Simulation summary

[r²SCAN] LiMgGa (space group Pnma): atomic volume = 17.6 Å^3/atom